First-principles data

formula; symmetry; theory; magnetic moment per atom [μB/atom]
CdO3Ti; Pna2_1; r²SCAN; 0.00
In2RaTe4; Cccm; r²SCAN+rVV10; 0.00
Bi2N6Zr9; P-31m; r²SCAN; 0.00
C6Cs3Rb2; C222_1; r²SCAN+rVV10; 0.00
O4SrZn3; P2/c; r²SCAN+rVV10; 0.00
F5KSi; Cm; r²SCAN+rVV10; 0.00
Hf2N5RbSc2; R-3m; r²SCAN; 0.00
CuLiMgS4Sn; I-4; HSE06+D3; 0.00
AgNb2Se4; Cmce; r²SCAN; 0.00
monoclinic BaBiO3; C2/m; HSE06; 0.00
LaZr35; P-6m2; r²SCAN; 0.00
O4ScTa; P2_1/c; r²SCAN; 0.00